Calculated properties

| Compound | Case | Theory | Remark | Initial-state energy vs. neutral site plus a gas-phase H atom [eV] |
|---|---|---|---|---|
| regular silicon–nitrogen bond near the interface of Si3N4 on the polar faces of Al0.25Ga0.75N | 1.1 Å into the amorphous Si3N4 from interface 2, the N face, (000-1), of Al0.25Ga0.75N against Si3N4, total charge 0, reaction: among the atoms of Si-N + a free H atom, a step that forms N-H | r²SCAN+rVV10 | one path at one site in one model; an end point may not be fully relaxed; the start is hardly a minimum; not checked against measurements | -0.47 |